First-principles data

formula & space group & system & functional & result \\
\hline
InAl2GaP3As & Pm & - & PET-OMat-S (machine-learned potential) & average volume per atom 22.8 A^3/atom \\
C$_{2}$CrN$_{2}$W$_{3}$ & P3m1 & - & PBEsol+DMFT & largest local d moment surviving at long times in the paramagnet 0.187 μ_B; maximum short-time (τ = 0) d-shell moment 1.924 μ_B; quasiparticle mass enhancement 1.104 \\
C$_{8}$H$_{8}$N$_{2}$O$_{2}$ & C2/c & under 4.5 GPa & HSE06+D3(BJ) & effective mass of electrons 1.37 m_0 \\
Cu$_{4}$Zn$_{3}$ & Immm & - & PET-OMAD-S (machine-learned potential) & average volume per atom 12.1 A^3/atom \\
CdCsLaSe$_{3}$ & Cmcm & - & PBEsol & harmonic average of the effective mass of holes over crystal directions 0.604 m_0 \\
Ir$_{4}$MgSc & F$\bar{4}$3m & - & r²SCAN & enthalpy of formation -0.56 eV atom⁻¹ \\
Ba$_{2}$LaO$_{6}$Ru & R$\bar{3}$ & - & mBJ & computed bandgap 1.62 eV \\
Mn$_{2}$NiPdPt$_{2}$ & P4mm & - & SCAN+rVV10 & density of states N(E) averaged over approximately E$_{F}$ ± 0.2 eV 0.620 states/eV per atom; DOS spin polarization near E$_{F}$ -55.09 %; maximum spin magnetic moment on a single atom 4.082 μ_B \\
ordered Cs$_{0.75}$Na$_{0.25}$NbO$_{3}$ & Im$\bar{3}$m & - & HSE06 & computed bandgap 2.58 eV \\
ordered In$_{0.25}$Ga$_{0.75}$Sb$_{0.5}$As$_{0.5}$ & P3m1 & [1$\bar{1}$00] axis strained uniaxially by +3.6% & r²SCAN & average transverse strain -0.841 % \\
AlF$_{3}$Nb & Pm$\bar{3}$m & lattice parameters set to NbGaF$_{3}$ values & rev-vdW-DF2 & density of states N(E) averaged over approximately E$_{F}$ ± 0.2 eV 1.247 states/eV per atom \\
Au$_{6}$La$_{2}$Zn & P$\bar{3}$m1 & - & r²SCAN & density ρ 12.99 g/cm3; mean nearest-neighbour (NN) spacing 2.743 Å; a-axis length 6.372 Å; unit-cell edge length c 5.542 Å; ⟨d$_{NN}$⟩ (Zn site, 6-fold coordination) 2.617 Å \\
AuIn$_{5}$Sc & P4/mmm & ε = -3% along [001], all other strain components zero & PBEsol & density of states N(E) averaged over approximately E$_{F}$ ± 0.2 eV 0.436 states/eV per atom; E$_{strain}$ 7.140 meV/atom; applied uniaxial stress (σ > 0 for tension) -3.482 GPa \\
CMo$_{2}$Zn & R3m & - & GAM & average volume per atom 13.1 A^3/atom \\
CuPd$_{2}$Ta & I4/mmm & - & PBEsol & compression modulus 226 GPa \\
BiZr & P2$_{1}$3 & - & PBEsol & enthalpy of formation -0.48 eV atom⁻¹ \\